compound; symmetry; case; functional; remark; work function [eV]
(10-10) CuAuO2 surface; P63/mmc; 12.9 Å thick layer; HISS; doubtful: this k-mesh is coarse for a metal; 6.8
AuAsTe; P-1; (001) surface, 12.1 Å film; rev-vdW-DF2; -; 4.8